First-principles data

| Formula | Case | Theory | A_iso(¹³C) [MHz] | Dipolar part of the ¹³C hyperfine interaction, (A∥ − A_iso)/2 [MHz] | net spin within the atom's Voronoi cell [electrons] | s-projected spin magnetization within the atom's PAW sphere [electrons] | PAW-sphere p spin population of the atom [electrons] |
|---|---|---|---|---|---|---|---|
| 4H-SiC | Cl dopant on a C site adjacent to a N dopant on a C site, 4H polytype, charge +1, spin 1/2, on the hexagonal site of C and the hexagonal site of C, about C1 symmetry, nucleus: C with 4 Si at 1.83 to 1.91 Å, 1.83 Å from the atom with the most spin | hybrid DFT (HSE06) | 30.5 | 1.66 | 0.029 | 0.004 | 0.003 |
| cubic diamond (C) | substitutional B adjacent to substitutional N, charge -1, spin 1/2, about Cs symmetry, nucleus: C with 4 C at 1.53 to 1.55 Å, 2.36 Å from the atom with the most spin, mean of 2 alike | hybrid DFT (HSE06) | 36.9 | 2.63 | 0.028 | 0.005 | 0.012 |